Computed values

formula; space group; system; method; r²SCAN adsorption energy of S [eV]
SrIr2As2; I4/mmm; (001) surface; r2SCAN; -1.48